Simulation summary

DFT-PBEsol predicts that B2Ga2Al3Sb7 [R3m, rhombohedral] has a lowest optical-branch frequency at the BZ center (negative for an imaginary mode) of 27.72 cm⁻¹.
DFT-HSE06 predicts that TiRu2RhAl2 [Cmmm, orthorhombic] has a cell volume per atom of 13 Å^3/atom.